PBEsol predicts that the band of the bend of OH bonded to Si (the higher in wavenumber of 2 such; one mode per cell) at the reacting site after the step O-HfCl3* + NH3 → O-HfCl2(NH2)* + HCl (earlier: HfCl4 binds at O-H and loses Cl as HCl) on (101)-oriented alpha-cristobalite SiO₂ with 4.9 Q3 Si-OH surface sites per nm² (slab model with a cell area of 1.6 nm²) (remark: not checked against measurements; the product may have lower forms; rough, from few k-points) has a per-cell infrared absorption intensity summed over x and y in the surface plane of 32 km/mol.
PBEsol gives the band of the scissor of SiH2 bonded to two Si (one mode per cell) at the reacting site after the step Si2H6(g) → Si2H5* + H* (at two bonded surface atoms (bare Si and bare Si)) on Si(110) slab with H atoms on the remaining surface sites (slab model with a cell area of 1.3 nm²) (remark: not checked against measurements; the product may have lower forms) a per-cell infrared absorption intensity for light polarized normal to the surface of 6.3 km/mol.
PBEsol gives the band of the symmetric N-H stretch of NH2 bonded to Si (one mode per cell) at the reacting site before the step N-HfCl3* + NH3 → N-HfCl2(NH2)* + HCl (earlier: HfCl4 binds at N-H and loses Cl as HCl) on (0001)-oriented β-Si₃N₄ with 6.0 NH₂ and 6.0 NH surface species per nm² (slab model with a cell area of 1.5 nm²) (remark: not checked against measurements; rough, from few k-points) a per-cell infrared absorption intensity summed over x and y in the surface plane of 8.1 km/mol.
r2SCAN+rVV10 predicts that the band of the bend of OH bonded to Al (mixed with the antisymmetric Al-O stretch of OH bonded to three Al; bend of OH bonded to three Al; 7 modes per cell) on hydroxylated (0001) surface of α-Al₂O₃ at OH coverages of 5.1 nm⁻² (terminal) and 5.1 nm⁻² (bridging) (slab model with a cell area of 1.4 nm²) (remark: not checked against measurements) has a per-cell infrared absorption intensity for light polarized normal to the surface of 490 km/mol.